According to r2SCAN+rVV10, potassium indium bromide (K₃InBr₆) [P2₁/c, No. 14] has a field gradient Vzz (In) of 1.73 ×10²¹ V/m², a field gradient's asymmetry (In) of 0.21, a quadrupole coupling size (In) of 32.4 MHz and a highest NQR line (In) of 5.38 MHz. At the HSE level, copper phosphide (Cu₃P) [P-3m1, No. 164] shows a calculated band gap of 0.0 eV.